The removal of one surface atom as InF3(g) on fluorinated bixbyite In2O3(111), with 3.4 bridging F per nm², after adsorbing 4.5 HF per nm² (1.78 nm² cell) was studied in RPBE//r²SCAN+rVV10 (remark: not checked against measurements; a rebuilt layer, which a real surface needn't reach; an upper bound), where its energy required for removal at the least strongly held site found, any ligands being taken from the surface equals 1.55 eV.
Within RPBE//r²SCAN+rVV10, the removal of one surface atom as SiF(g) on Si(111)-H surface (one H on each top Si atom) at an adsorbed HF coverage of 0.9 per nm² (1.15 nm² surface cell) (remark: not checked against measurements; a rebuilt layer, which a real surface needn't reach; an upper bound) is found to have an energy required for removal at the least strongly held site found, any ligands being taken from the surface of 5.40 eV.